DFT results

Crystal, Space group, Theory, Formation enthalpy [eV atom⁻¹]
Li-Pt compound LiPt, "P-6m2, no. 187", DFT (PBEsol), -0.6